Calculated properties

| compound | symmetry | case | method | calculated width of the largest electronic gap close to EF [eV] | calculated occupied-unoccupied gap [eV] |
|---|---|---|---|---|---|
| layered LiCoO2 | R-3m | under +2% of biaxial strain in the (0001) plane | GGA-PBE | 0.956 | 0.956 |
| InAl2N3 | Cmc21 | point defect C_N (3-fold site), 16.7% C | optB86b-vdW | 1.504 | 0.000 |